Formula  Symmetry  Theory  Result
Fr$_{2}$AuAs  Cmcm, orthorhombic  r²SCAN+rVV10  electron effective mass m$_{n}$* (density of states) 0.65 m_e; effective density of states in the conduction band at 300 K 1.3e+19 cm⁻³; splitting between the lowest and second-lowest conduction bands 0.05 eV; hole effective mass 0.89 m_e; hole density-of-states effective mass 0.93 m_e; valence-band effective DOS at 300 K 2.3e+19 cm⁻³
Sm$_{3}$Cu$_{3}$Sb$_{4}$  I$\bar{4}$3d, cubic  r²SCAN  electron effective mass m$_{n}$* (density of states) 0.39 m_e; effective density of states in the conduction band at 300 K 6.1e+18 cm⁻³; splitting between the lowest and second-lowest conduction bands 0.00 eV; hole effective mass 0.86 m_e; hole density-of-states effective mass 3.8 m_e; valence-band effective DOS at 300 K 1.9e+20 cm⁻³
C15H10BrNO2  Cc  r²SCAN+rVV10  electron effective mass m$_{n}$* (density of states) 8.7 m_e; effective density of states in the conduction band at 300 K 6.5e+20 cm⁻³; splitting between the lowest and second-lowest conduction bands 0.00 eV; hole effective mass 11 m_e; hole density-of-states effective mass 7.9 m_e; valence-band effective DOS at 300 K 5.5e+20 cm⁻³
C$_{14}$H$_{12}$N$_{2}$O  P$\bar{1}$, triclinic  r²SCAN+rVV10  electron effective mass m$_{n}$* (density of states) 5.0 m_e; effective density of states in the conduction band at 300 K 2.8e+20 cm⁻³; splitting between the lowest and second-lowest conduction bands 0.25 eV; hole effective mass 8.5 m_e; hole density-of-states effective mass 7.1 m_e; valence-band effective DOS at 300 K 4.8e+20 cm⁻³
Mg2FeAsO6  R3  r²SCAN+U  electron effective mass m$_{n}$* (density of states) 4.0 m_e; effective density of states in the conduction band at 300 K 2e+20 cm⁻³; energy separation to the next conduction band of the same spin 0.16 eV; hole effective mass 6.0 m_e; hole density-of-states effective mass 8.3 m_e; valence-band effective DOS at 300 K 6e+20 cm⁻³
RbAgThCl$_{6}$  P$\bar{3}$1c, trigonal  r²SCAN+rVV10  electron effective mass m$_{n}$* (density of states) 37 m_e; effective density of states in the conduction band at 300 K 5.7e+21 cm⁻³; splitting between the lowest and second-lowest conduction bands 0.00 eV; hole effective mass 41 m_e; hole density-of-states effective mass 22 m_e; valence-band effective DOS at 300 K 2.7e+21 cm⁻³
Rb$_{4}$CrS$_{4}$  P4$_{2}$/nmc, tetragonal  r²SCAN+rVV10  electron effective mass m$_{n}$* (density of states) 4.4 m_e; effective density of states in the conduction band at 300 K 2.3e+20 cm⁻³; energy separation to the next conduction band of the same spin 0.00 eV; exchange splitting between the conduction band minima of the two spin channels 0.82 eV; hole effective mass 4.3 m_e; hole density-of-states effective mass 2.3 m_e
brannerite-type UTi$_{2}$O$_{6}$  -  r²SCAN+U  electron effective mass m$_{n}$* (density of states) 4.4 m_e; effective density of states in the conduction band at 300 K 2.3e+20 cm⁻³; energy separation to the next conduction band of the same spin 0.01 eV; exchange splitting between the conduction band minima of the two spin channels 0.04 eV; hole effective mass 12 m_e; hole density-of-states effective mass 7.9 m_e
Cs3InV2Cl9  C2/m  r²SCAN+U+rVV10  electron effective mass m$_{n}$* (density of states) 11 m_e; effective density of states in the conduction band at 300 K 9e+20 cm⁻³; energy separation to the next conduction band of the same spin 1.86 eV; hole effective mass 40 m_e; hole density-of-states effective mass 9.9 m_e; valence-band effective DOS at 300 K 7.8e+20 cm⁻³
Ba$_{5}$Mn$_{3}$O$_{12}$Cl apatite  -  r²SCAN+U  electron effective mass m$_{n}$* (density of states) 4.5 m_e; effective density of states in the conduction band at 300 K 2.4e+20 cm⁻³; energy separation to the next conduction band of the same spin 0.01 eV; exchange splitting between the conduction band minima of the two spin channels 0.05 eV; hole effective mass 9.0 m_e; hole density-of-states effective mass 6.2 m_e
C$_{15}$H$_{18}$O$_{4}$S  P$\bar{1}$, triclinic  r²SCAN+rVV10  electron effective mass m$_{n}$* (density of states) 12 m_e; effective density of states in the conduction band at 300 K 1.1e+21 cm⁻³; splitting between the lowest and second-lowest conduction bands 0.01 eV; hole effective mass 19 m_e; hole density-of-states effective mass 11 m_e; valence-band effective DOS at 300 K 9.8e+20 cm⁻³
K$_{2}$ZrGe$_{2}$O$_{6}$  C2/m, monoclinic  r²SCAN  electron effective mass m$_{n}$* (density of states) 0.68 m_e; effective density of states in the conduction band at 300 K 1.4e+19 cm⁻³; splitting between the lowest and second-lowest conduction bands 0.43 eV; hole effective mass 0.93 m_e; hole density-of-states effective mass 1.1 m_e; valence-band effective DOS at 300 K 3e+19 cm⁻³
La$_{3}$CoO$_{6}$  Cmc2$_{1}$, orthorhombic  r²SCAN+U  electron effective mass m$_{n}$* (density of states) 9.4 m_e; effective density of states in the conduction band at 300 K 7.2e+20 cm⁻³; energy separation to the next conduction band of the same spin 0.00 eV; exchange splitting between the conduction band minima of the two spin channels 2.23 eV; hole effective mass 8.9 m_e; hole density-of-states effective mass 7.1 m_e
Ba$_{2}$NdRuO$_{6}$  C2/m, monoclinic  r²SCAN  electron effective mass m$_{n}$* (density of states) 1.6 m_e; effective density of states in the conduction band at 300 K 4.9e+19 cm⁻³; energy separation to the next conduction band of the same spin 0.45 eV; hole effective mass 3.5 m_e; hole density-of-states effective mass 4.4 m_e; valence-band effective DOS at 300 K 2.3e+20 cm⁻³
Na$_{3}$ReO$_{5}$  P3$_{1}$21, trigonal  r²SCAN  electron effective mass m$_{n}$* (density of states) 11 m_e; effective density of states in the conduction band at 300 K 9.3e+20 cm⁻³; splitting between the lowest and second-lowest conduction bands 0.02 eV; hole effective mass 27 m_e; hole density-of-states effective mass 27 m_e; valence-band effective DOS at 300 K 3.6e+21 cm⁻³
Rb-K-Bi compound RbK₂Bi  P-6m2  r²SCAN+rVV10  electron effective mass m$_{n}$* (density of states) 0.11 m_e; effective density of states in the conduction band at 300 K 9.5e+17 cm⁻³; splitting between the lowest and second-lowest conduction bands 1.94 eV; hole effective mass 4.1 m_e; hole density-of-states effective mass 7.6 m_e; valence-band effective DOS at 300 K 5.3e+20 cm⁻³